First-principles data

According to r²SCAN, VCrTi2Ta2C6 in C2 (remark: doubtful) has a net magnetic moment μ of 0.1 Bohr magnetons per atom.
According to r²SCAN, Co₂NiGeSi₂ in No. 99 has a net magnetic moment μ of 0.3 Bohr magnetons per atom.